Calculated properties

Experiment gives BiMnO3 (monoclinic perovskite, C2) an ordered moment of 3.2 μB (for Mn, 20 K, neutron powder diffraction). Calculations on monoclinic BiMnO3 in C2/c, #15 with r2SCAN0 yield a spin moment of Mn of 3.39 μB.